{"compound": "adlayer of IrCp on Ir(211)", "system": "1.09 nm² surface supercell", "method": "optB88-vdW//rev-vdW-DF2", "remark": "not checked against measurements", "average formation energy per adsorbate at a coverage of 0.9 nm⁻², relative to bulk Ir and gas-phase CH₄ and H₂ [eV]": 3.82, "average formation energy per adsorbate at a coverage of 1.8 nm⁻², relative to bulk Ir and gas-phase CH₄ and H₂ [eV]": 3.90, "average formation energy per adsorbate at a coverage of 2.7 nm⁻², relative to bulk Ir and gas-phase CH₄ and H₂ [eV]": 4.08, "average formation energy per adsorbate at a coverage of 3.7 nm⁻², relative to bulk Ir and gas-phase CH₄ and H₂ [eV]": 4.59}
{"compound": "Ga₂O₃ with an amorphous structure", "system": "O atom (bonded to 3 Ga; 3.80 Å from the defect) at interstitial H (charge -1; as a hydroxyl; nearest metals Ga at 2.4 Å, Ga at 2.5 Å, Ga at 2.5 Å, Ga at 2.6 Å and Ga at 2.9 Å)", "method": "r2SCAN", "remark": "not checked against measurements; a learned potential made the glass; metals trap two of the electrons, and in HSE06 such forms are almost never as stable as charge +1; without the cell's charged background, about 0.2 eV higher per unit of positive charge; with the core hole its sign may differ", "initial-state ΔBE(O 1s) vs. the O mean in the defect-free film [eV]": 0.24, "O 1s BE shift (initial state only, same atom, defective minus pristine) [eV]": 0.06}
{"compound": "BuPO3H2 adsorbed on α-cristobalite SiO2(101) with 2.4 OSiMe3 and 2.4 OH per nm²", "system": "coverage 0.61 per nm², intact", "method": "RPBE-D3//r²SCAN+rVV10", "remark": "not checked against measurements; distant slab atoms move, so it may depend on the cell's size; one of several forms of this termination", "adsorption energy, negative when adsorption is favourable [eV]": -1.08}
{"compound": "isolated neutral B–Ir diatomic system", "system": "most stable electronic state found, E = 0 for the dissociated atoms", "method": "scalar-relativistic Hartree-Fock", "remark": "not checked against measurements; lacks spin-orbit coupling, which matters here", "energy relative to the separated atoms at R = 1.3 Å [eV]": 5.452, "energy relative to the separated atoms at R = 1.4 Å [eV]": 1.741, "energy relative to the separated atoms at R = 1.5 Å [eV]": -0.418}